DFT results

[PET-OMAD-S (machine-learned potential)] Cd4Hg4TeS3Se4 in R3m: stiffness matrix element C44 = 11.21 GPa, maximum zone-centre vibrational frequency of the computational cell = 259.1 1/cm, enthalpy of mixing ΔH_mix from the R3m end members CdHgSSe and CdHgTeSe = 6.638 meV atom⁻¹